We ran DFT (r2SCAN) on an I dopant on a S site (site 2 of 2) in a sheet of W3MoS4Te4 (on 1 of 12 sublattice sites) (remark: doubtful) and found that its work function is 4.0 eV.
When Y3Zn2Ga (P-3m1) is calculated with DFT (PBEsol), the lowest optical phonon at the zone centre (negative if imaginary) is 86.32 cm⁻¹.
We ran DFT (r2SCAN) on an Ag dopant on a Cu site (site 5 of 5) in Sc5Cu5O13 (P1) (on 1 of 10 sublattice sites) and found that its lattice constant a is 5.745 Å, its lattice constant b is 5.986 Å, its lattice constant c is 8.705 Å, its mean distance from the doped site to its 3 nearest neighbours is 2.145 Å and its change in volume per atom is 0.621 %.
We ran hybrid DFT (HSE06) on a neutral missing Pt atom (site 2 of 5) in Mg3ScPt12 (P4/mmm) (32-atom supercell, elemental reference states) (remark: doubtful: it includes the strain energy of another functional's geometry) and found that its formation energy is 2.1 eV.
We ran BEEF-vdW on the (100) surface plane of ZrAu2 (I4/mmm) (5.3 Å slab) (remark: doubtful: it includes the strain energy of another functional's geometry) and found that its surface energy is 1.7 J/m².
When a neutral In-on-Cu antisite in Y3Cu2In3 (P31m) (24-atom cell) is calculated with hybrid DFT (HSE06), the density of states within about 0.4 eV of the Fermi level is 0.470 states/eV per atom.
We ran hybrid DFT (HSE06) on the (010) surface plane of MnOF2 (P21/c) (9.8 Å slab) and found that its ionization energy is 7.2 eV.
When Zr2Ti2Nb2Ni9 (P1) is calculated with DFT (PBEsol), the density of states within about 0.4 eV of the Fermi level is 0.888 states/eV per atom and the energy of mixing from Ti2Nb4Ni9 and Zr4Ti2Ni9 in the Cm structure is 5.351 meV/atom.
We ran rMS-RPBEl on the (010) surface plane of BiTeS (C2/m) (4.3 Å slab) (remark: doubtful: it includes the strain energy of another functional's geometry) and found that its surface energy is 0.1 J/m².
We ran hybrid DFT (HSE06) on CuAuSn (F-43m) (remark: doubtful: it includes the strain energy of another functional's geometry) and found that its formation energy is 0.0 eV per atom.
We ran MS2 on Bi substituting for Se in MgSe (P42/mnm) (1 in 16) and found that its net spin moment of the cell is 1 μB and its largest spin moment on one atom is 0.339 μB.
We ran DFT (r2SCAN) on a neutral H interstitial defect in Y6Al2N (Fm-3m) (36-atom supercell, elemental reference states) and found that its formation energy is -0.9 eV.